When Na3 O6 Te2 Tl1 in P$\bar{3}$, no. 147 is calculated with hybrid DFT (HSE06), the calculated energy gap is 3.67 eV.